Calculated properties

We ran GGA-PBEsol on tetragonal lead titanate (space group P4mm) (+1.5% biaxial strain in the (001) plane, other dimensions held) (remark: doubtful: the result may have an error that comes from the set-up or the analysis) and found that its CBM effective mass is 0.83 m₀.
We ran GGA-PBEsol on pyrargyrite silver thioantimonite and found that its CBM effective mass is 0.41 m₀.
When LiCuCl2 (space group P4/mmm) is calculated with optB88-vdW, the CBM effective mass is 0.30 m₀.
When MnAl₂Te₄ (space group I4̄2m) is calculated with GGA-PBE, the CBM effective mass is 0.70 m₀.